DFT results

crystal & method & remark & reaction energy (each species adsorbed separately) [eV] \\
\hline
TiSi(210) surface reaction SiClCH3* → SiCH3* + Cl* (Si-terminated slab, cell edges b < c < a) & RPBE//rev-vdW-DF2 & not checked against measurements & 0.28 \\